Q: What does LAK on r²SCAN geometries give for an O atom (bonded to 1 In, 1 Ga and 1 Zn; 2.55 Å from the defect) at an O vacancy (charge +2; the missing O was bonded to 2 Ga and 1 Zn; nearest metals Ga at 1.8 Å, Zn at 2.0 Å, Ga at 2.1 Å, Ga at 3.3 Å and Ga at 3.7 Å) in low-density amorphous InGaZnO4 (5.53 g/cm³) (remark: such values missed their lab check; a learned potential made the glass)?
A: The C_Q(¹⁷O) is 4.34 MHz.

Q: What does LAK on r²SCAN geometries give for an O atom (bonded to 2 Ga and 1 Zn; 2.77 Å from the defect) at an O vacancy (charge +2; the missing O was bonded to 2 Ga and 1 Zn; nearest metals Ga at 1.8 Å, Zn at 2.0 Å, Ga at 2.7 Å, Zn at 3.0 Å and Zn at 3.5 Å) in In-Ga-Zn oxide (amorphous, 1:3:6 metal atomic ratio) (remark: such values missed their lab check; a learned potential made the glass; includes a lasting rearrangement of the glass)?
A: The C_Q(¹⁷O) is 5.57 MHz.

Task: estimate the DFT (r2SCAN) result for an O atom (bonded to 2 Ga and 1 Zn; to 1 In, 2 Ga and 1 Zn without the defect; 2.57 Å from the defect) at interstitial H (charge +1; as a hydroxyl; nearest metals Zn at 2.3 Å, Zn at 2.6 Å, Zn at 2.6 Å, In at 2.7 Å and In at 2.8 Å) in In-Ga-Zn oxide (amorphous, 1:1:2 metal atomic ratio) (remark: such values missed their lab check; a learned potential made the glass).
Answer: C_Q(¹⁷O) 4.41 MHz and EFG tensor asymmetry 0.53

Q: What does HSE06 on r²SCAN geometries give for an O atom (bonded to 2 In and 1 Ga at 2.03 to 2.16 Å) in In-Ga-Zn oxide (amorphous, 4:2:3 metal atomic ratio) (melt-quench model no. 2, without defects) (remark: such values missed their lab check; a learned potential made the glass)?
A: The C_Q(¹⁷O) is 4.43 MHz.

Q: What does HSE06 on r²SCAN geometries give for an O atom (bonded to 3 In and 1 Zn; 2.71 Å from the defect) at interstitial H (charge -1; as H on metal; nearest metals Zn at 1.7 Å, In at 1.7 Å, Zn at 2.5 Å, In at 3.1 Å and In at 3.3 Å) in amorphous In-Ga-Zn oxide (In:Ga:Zn = 5:1:3) (remark: such values missed their lab check; a learned potential made the glass; usually not the lowest form at this charge)?
A: The C_Q(¹⁷O) is 2.41 MHz.

Q: What does HSE06 on r²SCAN geometries give for an O atom (bonded to 2 In and 1 Ga; 3.33 Å from the defect) at an O vacancy holding one H (charge -1; as H on metal; the missing O was bonded to 3 In; nearest metals In at 2.1 Å, In at 2.1 Å, In at 3.1 Å, In at 3.6 Å and Ga at 3.7 Å) in In-Ga-Zn oxide (amorphous, 10:1:1 metal atomic ratio) (remark: such values missed their lab check; a learned potential made the glass; it may ionize in a larger cell; metals trap two of the electrons, and in HSE06 such forms are almost never as stable as charge +1; includes a lasting rearrangement of the glass)?
A: The C_Q(¹⁷O) is 5.44 MHz.

Q: What does LAK on r²SCAN geometries give for an O atom (bonded to 2 Ga and 2 Zn; 3.33 Å from the defect) at interstitial H (charge +1; as a hydroxyl; nearest metals Zn at 2.4 Å, Ga at 2.5 Å, Zn at 2.7 Å, Zn at 2.7 Å and Zn at 2.7 Å) in In-Ga-Zn oxide (amorphous, 1:1:4 metal atomic ratio) (remark: such values missed their lab check; a learned potential made the glass; includes a lasting rearrangement of the glass)?
A: The C_Q(¹⁷O) is 2.43 MHz.

Task: estimate the LAK on r²SCAN geometries result for an O atom (neighbours Ga at 1.92 Å (which has 4 O), Ga at 2.02 Å (4 O), In at 2.32 Å (6 O), In at 2.41 Å (7 O); 2.63 Å from the defect) at an O vacancy holding one H (charge +1; as H on metal; the missing O was bonded to 1 In and 2 Ga; nearest metals Ga at 2.1 Å, Ga at 2.5 Å, In at 3.1 Å, Ga at 3.2 Å and Ga at 3.6 Å) in a-In-Ga-O (cation ratio In:Ga = 2:1) (remark: such values missed their lab check; a learned potential made the glass; the sign means little, as η is near 1).
Answer: C_Q(¹⁷O) 2.69 MHz and EFG tensor asymmetry 0.81